Task: estimate the DFT-PBEsol result for a neutral Li-on-Rh antisite ($\mathrm{Li_{Rh}}$) (14-fold site) in rhombohedral Li$_2$ZrRh$_4$Bi (R$\bar{3}$m) (supercell size: 32 atoms).
Answer: electronic density of states near the Fermi level (within about 0.4 eV) 0.385 states/eV per atom